## TiOF2 [C2221]
r2SCAN+rVV10 shifted to the HSE06 gap results
static index of refraction (electronic only): 1.89
electronic dielectric constant: 3.59
index of refraction at 589 nm: 1.95
double refraction at long wavelengths: 0.123
double refraction for 589 nm light: 0.142
V-number: 23

## Pd9PtIn2 [P4/mmm]
r2SCAN results
average QTAIM charge of Pd: -0.16 e
average QTAIM charge of Pt: -0.24 e
average QTAIM charge of In: 0.86 e

## Be(H2PO2)2 [P41212]
r2SCAN+rVV10 results
G-modulus: 9.7 GPa
Young modulus: 25.7 GPa
Poisson ratio (ν): 0.32
calculated density: 1.94 g/cm^3
hydrostatic bulk modulus: 22.4 GPa
A^U: 0.81

## NH4TiOF3 [Pma2]
r2SCAN+rVV10 results
calculated smallest direct gap: 3.42 eV